Simulation summary

amorphous SiO2 with 1.4 free OH per nm², ligand transfer O* + NbF5 → O-NbF4* + F*, which hands F to a top Si atom (originally bonded to 4 O), 1.45 nm² cell / HSE06-D3(BJ)//r2SCAN+rVV10 (remark: not checked against measurements; one patch of a glass that a learned potential made; the site is in a strained three-membered ring; the surface is metastable, as it has a lower form) / adsorption energy of the unreacted molecule (negative = exothermic): -1.03 eV / reaction energy from the separated reactants to the product: -1.51 eV / energy change of reaction from isolated reactants to product, best site found: -2.36 eV
chlorine-passivated Si(100)-2×1 surface with one chlorine atom on each dimer atom, etch step (*Si)2(*SiCl)SiCl + HCl(g) → (*Si)2SiCl2 + *SiHCl (HCl breaking the Si-Si dimer bond; biaxially strained by -2%), cell area 1.14 nm² / rev-vdW-DF2//r2SCAN+rVV10 (remark: not checked against measurements) / adsorption energy of the pre-reaction complex (negative if exothermic): -0.15 eV / reaction energy from separated reactants to product: 0.18 eV